Calculated properties

[LAK on r²SCAN geometries] amorphous GaZnO_x (Ga/Zn = 1/1), interstitial H (charge 0; as H on metal; nearest metals Zn at 1.7 Å, Zn at 2.4 Å, Ga at 2.6 Å, Zn at 2.9 Å and Ga at 3.0 Å) (remark: not checked against measurements; a learned potential made the glass; this form is never the stable one in HSE06): overall ESR hyperfine broadening from In, Ga and H nuclei (standard deviation σ) = 16.2 mT, second-moment width √M2 of the full In, Ga and H ESR hyperfine envelope omitting the nucleus with the largest share of M2 = 1.3 mT, spin participation number divided by the number of atoms in the cell (N ≈ 160) = 0.037
[HSE06 on r²SCAN geometries] amorphous InGaZnO4 with a low mass density of 5.53 g cm⁻³, O vacancy holding one H (charge 0; as H on metal; the missing O was bonded to 1 In and 2 Ga; nearest metals Ga at 1.6 Å, In at 2.1 Å, Ga at 2.4 Å, In at 3.5 Å and Zn at 3.5 Å) (remark: not checked against measurements; a learned potential made the glass; this form is never the stable one in HSE06): overall ESR hyperfine broadening from In, Ga and H nuclei (standard deviation σ) = 58.0 mT, second-moment width √M2 of the full In, Ga and H ESR hyperfine envelope omitting the nucleus with the largest share of M2 = 17.6 mT, spin participation number divided by the number of atoms in the cell (N ≈ 170) = 0.039